DFT results

compound & method & remark & result \\
\hline
decomposition of surface-bound BH$_{3}$ to surface-bound BH$_{2}$ and hydrogen adatom on Ru(10$\bar{1}$1) & rev-vdW-DF2 & this method missed its lab check & barrier height from the adsorbed reactant to the transition state 0.16 eV; energy of the activated complex relative to the reactant in the gas phase -2.85 eV \\
the reaction SiI3* → SiI2* + I* on Mo(321) & r²SCAN+rVV10//rev-vdW-DF2 & the same calculation in rev-vdW-DF2 missed its lab check; a reactant or product has no intact minimum; further bonds break past the saddle & barrier height from the adsorbed reactant to the transition state 0.02 eV \\